DFT results

Ca2In3Pt2Zn (No. 8)
functional: r2SCAN
ε_2^inter(0.5 eV): 47
ε_2^inter(0.75 eV): 29
ε_2^inter(1 eV): 27
ε_2^inter(1.25 eV): 21
ε_2^inter(1.5 eV): 22
ε_2^inter(2 eV): 13

In5MgZr2 (No. 55)
functional: r2SCAN
ε_2^inter(0.5 eV): 70
ε_2^inter(0.75 eV): 32
ε_2^inter(1 eV): 21
ε_2^inter(1.25 eV): 16
ε_2^inter(1.5 eV): 16
ε_2^inter(2 eV): 24